Calculated properties

Zr3ZnN (space group Cmcm, no. 63) was studied in r2SCAN+rVV10, where its bulk elastic modulus equals 145 GPa. Within r2SCAN meta-GGA, Y12Co6Cu (space group Im-3) is found to have a calculated density of 5.48 g/cm³, a formation energy ΔE_cp relative to the most competing phases of 63 meV/atom, a cohesive energy of 4.34 eV atom⁻¹ and a Fermi-level density of states of 0.71 per eV per atom. Within r2SCAN meta-GGA, tetragonal LiMnO2 (space group I41/amd) is found to have a modulus of elasticity in shear of 72 GPa and an elastic modulus (E) of 178 GPa. Within HSE06 hybrid DFT, ordered Ga0.5Al0.5As0.5P0.5 (space group R3m, no. 160) is found to have a formation energy of -0.6 eV atom⁻¹. Within the bands' velocities (r2SCAN, with PBEsol's spin-orbit correction), rocksalt HfN is found to have a plasma frequency (r2SCAN, with any SOC correction) of 9.17 eV. Within r2SCAN meta-GGA, the (101) surface of Hf4ZrC4 (space group C2/m) is found to have a vacuum work function of 3.4 eV. Within r2SCAN meta-GGA, DyNi2Ga (space group Pnma) is found to have a modulus of elasticity in shear of 37 GPa and an elastic modulus (E) of 100 GPa. Within r2SCAN meta-GGA, La3ZnGa2(11-20) surface (space group P-3m1, no. 164) is found to have a vacuum work function of 2.9 eV.